Within r2SCAN, BaHf(BO3)2 [R-3] is found to have a magnetization M of 0.00 μB per atom.

Within r2SCAN, SmH2 [Fm-3m] (remark: 4f moments left out) is found to have a magnetization M of 0.00 μB per atom.

Within HSE06+D3, W7MoS16 [R3m] is found to have a magnetization M of 0.00 μB per atom.

V2Ru3Be [P-3m1] was studied in r2SCAN, where its magnetization M equals 0.00 μB per atom.

Within B3LYP, ZnInPS [R3m] is found to have a magnetization M of 0.00 μB per atom.

TaMnSi [P-62m] was studied in r2SCAN, where its magnetization M equals 0.00 μB per atom.

Within r²SCANh, Sr8CrHf7N16 [C2/m] (remark: the magnetic order is undecided) is found to have a magnetization M of 0.07 μB per atom.

Hf2TiC3 [P-3m1] was studied in r2SCAN, where its magnetization M equals 0.00 μB per atom.

Within r²SCAN+rVV10, CdSb2O6 [P-31m] is found to have a magnetization M of 0.00 μB per atom.

hcp Sc [P6_3/mmc] was studied in r²SCAN+rVV10, where its magnetization M equals 0.68 μB per atom.

SiSe [Cmc2_1] was studied in HSE06+D3, where its magnetization M equals 0.00 μB per atom.

Within r²SCAN+rVV10, Sc2GaS [P6_3/mmc] is found to have a magnetization M of 0.00 μB per atom.

Bi2O2Se [I4/mmm] was studied in HSE06, where its magnetization M equals 0.00 μB per atom.

Ba8HfTi7O24 [I4mm] was studied in r²SCAN+rVV10, where its magnetization M equals 0.00 μB per atom.

Within r2SCAN, CsGd2Ag3Te5 [Cmcm] is found to have a magnetization M of 0.00 μB per atom.

Hf6N [P-31c] was studied in r2SCAN, where its magnetization M equals 0.00 μB per atom.

Within r2SCAN, Rb3Ge4 [P-4] is found to have a magnetization M of 0.04 μB per atom.

Within r2SCAN, Gd2VO4(AsO4) [I-4m2] (remark: the magnetic order is undecided) is found to have a magnetization M of 0.00 μB per atom.

Within r2SCAN, CaO3 [Aea2] is found to have a magnetization M of 0.00 μB per atom.

Within HSE06, Ba13Nb14O42 [P-1] is found to have a magnetization M of 0.06 μB per atom.

half-Heusler YPtSb was studied in r²SCANh, where its magnetization M equals 0.00 μB per atom.

thortveitite-type Mg2P2O7 was studied in HSE06, where its magnetization M equals 0.00 μB per atom.

RuSb [Pnma] was studied in r²SCAN+rVV10, where its magnetization M equals 0.00 μB per atom.

Within r2SCAN, Mg2SnGeN4 [Pc] is found to have a magnetization M of 0.00 μB per atom.